## CHf2N2Zr (P3m1), uniaxial strain ε = -1.5% along [11-20]
DFT (PBEsol) results
remark: without LO-TO splitting
highest-frequency Γ mode without LO–TO splitting: 614 cm^-1

## Cu3K3P2 (R-3m), 1 GPa
r2SCAN meta-GGA results
remark: without LO-TO splitting
highest-frequency Γ mode without LO–TO splitting: 379 cm^-1

## RhAl7 (P4/mmm)
PET-OMat-S (machine-learned potential) results
remark: without LO-TO splitting
highest-frequency Γ mode without LO–TO splitting: 347 cm^-1

## Cu2ScAlS4 (I-42m)
DFT (PBEsol) results
remark: without LO-TO splitting
highest-frequency Γ mode without LO–TO splitting: 430 cm^-1

## AgCu5Ta2 (P4/mmm)
DFT (PBEsol) results
remark: without LO-TO splitting
highest-frequency Γ mode without LO–TO splitting: 239 cm^-1

## CrF6 (R-3), 1 GPa
DFT-LDA results
remark: without LO-TO splitting
highest-frequency Γ mode without LO–TO splitting: 713 cm^-1

## Pt4Hg (R-3m)
r2SCAN meta-GGA results
remark: without LO-TO splitting
highest-frequency Γ mode without LO–TO splitting: 179 cm^-1

## Ba2CdF2Se2 (P-4m2)
r2SCAN meta-GGA results
remark: without LO-TO splitting
highest-frequency Γ mode without LO–TO splitting: 282 cm^-1

## LaO6Ra2Ru (Fm-3m)
DFT (PBEsol) results
remark: not the ground state; without LO-TO splitting
highest-frequency Γ mode without LO–TO splitting: 734 cm^-1

## Cl6CsInK2 (R3)
PET-OMat-S (machine-learned potential) results
remark: without LO-TO splitting
highest-frequency Γ mode without LO–TO splitting: 246 cm^-1

## CaLa2Zn (P4/mmm), +0.8% biaxial strain parallel to (100)
DFT (PBEsol) results
remark: without LO-TO splitting
highest-frequency Γ mode without LO–TO splitting: 141 cm^-1

## Cu2HgBr2I2 (P1)
WC results
remark: without LO-TO splitting
highest-frequency Γ mode without LO–TO splitting: 176 cm^-1